Calculated properties

the gas-phase oxidative addition RuCl4 + H2O → RuH(OH)Cl4 by transition-state theory with Eckart tunneling on PW6B95-D3(BJ)//ωB97X-D3(BJ) (remark: the same calculation in ωB97M-V missed its lab check on rates; a ground state's spin is unsure; spin-contaminated; needs a change of spin, so may be far slower; may be far slower at low pressure; a path in another spin may be far faster) -> log10 of the rate constant in cm³ molecule⁻¹ s⁻¹ (100 °C, triplet path, high-pressure limit) -48.8, log10 of the rate constant in cm³ molecule⁻¹ s⁻¹ (200 °C, triplet path, high-pressure limit) -40.9, log10 of the rate constant in cm³ molecule⁻¹ s⁻¹ (300 °C, triplet path, high-pressure limit) -35.7, log10 of the rate constant in cm³ molecule⁻¹ s⁻¹ (400 °C, triplet path, high-pressure limit) -32.0
conversion of Ta(NH2)Br5* to Ta(HBr)(NH)Br4* on N-terminated ε-TaN(10-11) by RPBE//rev-vdW-DF2 (remark: only an estimate, as no saddle converged; the top lies below the separated reactants or products) -> activation barrier from the adsorbed reactant 0.70 eV
gaseous WCl4(OiPr)2, name: tetrachlorodiisopropoxotungsten by G0W0@ωB97X-D3(BJ)//ωB97X-D3(BJ) (remark: not checked against measurements) -> binding energy of occupied level 19 (counted from the highest, with levels of like energy grouped) 14.4 eV, binding energy of occupied level 20 (counted from the highest, with levels of like energy grouped) 14.7 eV, binding energy of occupied level 21 (counted from the highest, with levels of like energy grouped) 15.3 eV, binding energy of occupied level 22 (counted from the highest, with levels of like energy grouped) 15.8 eV, binding energy of occupied level 23 (counted from the highest, with levels of like energy grouped) 15.9 eV, binding energy of occupied level 24 (counted from the highest, with levels of like energy grouped) 16.0 eV
Sr-substituted polar orthorhombic ZrO2 with Sr on 3.12% of cation sites, having compensating vacancies on 1.56% and uncompensated vacancies on 3.12% of its O sites, unstressed, one Zr31SrO61 special quasi-random structure, single-domain, long axis labelled 1, positive 3 along the polarization relative to the fluorite parent phase by r2SCAN+rVV10 (remark: not checked against measurements) -> elastic constant C11 344 GPa, elastic constant C22 351 GPa, elastic constant C33 342 GPa, elastic constant C23 118 GPa, elastic constant C13 110 GPa, elastic constant C12 138 GPa
MoO2Cl2 adsorbed on GaN(0001), with H on three in four of the top Ga atoms, coverage 0.95 per nm², intact by r2SCAN+rVV10 (remark: not checked against measurements; the slab has an unscreened polarization field; at best metastable, as a reacted form is lower in r2SCAN+rVV10; a bond of the surface opens) -> adsorption energy (negative if bound) -1.82 eV
amorphous In-Ga-Zn oxide (In:Ga:Zn = 1:1:4), O atom (bonded to 4 Zn; 3.03 Å from the defect) at an O vacancy (charge 0; the missing O was bonded to 4 Zn; nearest metals Zn at 1.6 Å, Zn at 1.7 Å, Zn at 1.8 Å, Zn at 1.8 Å and Ga at 3.5 Å) by HSE06 on r2SCAN geometries (remark: such values missed their lab check; a learned potential made the glass) -> quadrupole coupling C_Q of ¹⁷O 3.35 MHz
reaction of H3PO4 with ScF2(H2O)–OSc(OH)2(H2O) (model compound for Sc2O3) that cleaves the Sc–O linkage in aqueous solution, plus 3 explicit H2O, etchant conc. 1 M, route beginning with attachment of the incoming group to the metal by ωB97M-V/SMD//B3LYP-D4 (remark: this method missed its lab check; the metal has fewer neighbors than in many solids, so may react far more easily than its film; the metal may hold too few waters; ωB97M-V's barriers on metals are below measured ones; forms with a further bridge, which can be much lower, were left out) -> gas-phase electronic part of the Gibbs energy barrier at 25 °C 6.9 kJ/mol, continuum solvation part of the Gibbs energy barrier at 25 °C 34.7 kJ/mol, zero-point part of the Gibbs energy barrier at 25 °C 0.4 kJ/mol, thermal enthalpy part of the Gibbs energy barrier at 25 °C -4.8 kJ/mol, entropic (-TΔS) part of the Gibbs energy barrier at 25 °C 9.1 kJ/mol
amorphous Ga2O3 (a-Ga2O3), O atom (neighbours Ga at 1.81 Å (which has 4 O), Ga at 1.83 Å (4 O)), defect-free, melt-quenched sample 5, broadened by 1 eV, energy scale aligned to the experimental peak of ZnO by r2SCAN with half a core hole (remark: not checked against measurements; a learned potential made the glass) -> peak cross-section of the O K-edge absorption (1st of 3 peaks) 1.20 Mb, peak cross-section of the O K-edge absorption (2nd of 3 peaks) 0.89 Mb, peak cross-section of the O K-edge absorption (3rd of 3 peaks) 0.43 Mb
alpha-aluminum oxide, Y_Al-V_Al complex, q = 0, S = 1/2, approximately C1 symmetry by PBEsol on HSE06 geometries (remark: a lower, rearranged state exists) -> net spin on all the Al atoms -0.01 electrons, net spin on all the O atoms 1.01 electrons, net spin on all the Y atoms 0.00 electrons
CF2C(O)CC(CF3)O* dissociating to CF2C(O)CC(CF2)O* + F* on Al/Cu-terminated η2-CuAl(001) (b < c < a) by optB88-vdW//rev-vdW-DF2 (remark: not checked against measurements) -> reaction energy (each species adsorbed separately) -1.39 eV
CoCp2 adsorbed on bare W(110), adsorbed as the whole molecule, 0.88 per square nanometre by r2SCAN+rVV10 (remark: partly dissociated, with a bond stretched by over 18%) -> shortest bond from adsorbate H to surface W 2.20 Å, largest change in Co-C bond length on adsorption 2.448 Å, largest change in C-C bond length on adsorption 0.108 Å, largest change in C-H bond length on adsorption 0.044 Å
m-zirconium dioxide, N_O-Y_Zr complex, charge +1, spin 1/2, on the O site with 3 Zr at a mean 2.09 Å, about C1 symmetry, nucleus: Zr with 6 O at 2.07 to 2.28 Å and 1 N at 2.28 Å, 2.28 Å from the atom with the most spin by HSE06 -> quadrupole coupling eQVzz/h of ⁹¹Zr 29.1 MHz, field-gradient asymmetry η 0.14, net spin on the atom (in its Voronoi cell) -0.006 electrons, net s spin on the atom (in its PAW sphere) -0.002 electrons, net p spin on the atom (in its PAW sphere) -0.001 electrons, net d spin on the atom (in its PAW sphere) -0.006 electrons
CaF2 [Fm-3m], La on Ca's site next to O on F's site, in its lowest form at each charge by r²SCAN (remark: not checked against measurements) -> relaxation volume (charge 0) 10.9 Å³, slope of the formation energy with tensile biaxial strain in the (001) plane (charge 0) -87 meV/%, slope of the formation energy with tensile strain under uniaxial stress along [110] (charge 0) -23 meV/%
interstitial H in amorphous In-Sn oxide (In:Sn = 5:1), mean over samples by HSE06 (relaxed in HSE06) + transition-state theory with r2SCAN prefactors (remark: a learned potential made the glass; the activation energy is too high, to judge by measurements on In-Ga-Zn oxides) -> log10 of the defect's diffusivity in cm²/s (at 100 °C, Fermi level at the conduction band minimum, with trapping at charge -1) -19.2, log10 of the defect's diffusivity in cm²/s (at 200 °C, Fermi level at the conduction band minimum, with trapping at charge -1) -15.5, log10 of the defect's diffusivity in cm²/s (at 300 °C, Fermi level at the conduction band minimum, with trapping at charge -1) -13.0, log10 of the defect's diffusivity in cm²/s (at 400 °C, Fermi level at the conduction band minimum, with trapping at charge -1) -11.4
monoclinic HfO2 [P21/c], Sn on Hf's site next to W on Hf's site, charge -1, spin 1/2, about C1 symmetry, nucleus: Sn with 6 O at 2.06 to 2.39 Å, part of the defect, 3.43 Å from the atom with the most spin by HSE06 (remark: this charge is never the stable one; may be spin-contaminated; the isotropic part lacks core polarization) -> principal ¹¹⁹Sn hyperfine value (smallest in size) 23315 MHz, principal ¹¹⁹Sn hyperfine value (middle in size) 23344 MHz, principal ¹¹⁹Sn hyperfine value (largest in size) 23593 MHz
second transition state in the aqueous oxidation of the Si-Si bond of SiF3-SiH2CH3 (a cluster model of carbon-doped silicon) by H2O2, 3 further explicit waters, etchant at 1 mol/L, multistep oxidation; at this point: Si-O forms, Si-Si breaks, O-O breaks and H transfer by B3LYP-D4/C-PCM -> Si-Si distance (bond to the leaving group) 2.427 Å, magnitude of the imaginary frequency 347 cm-1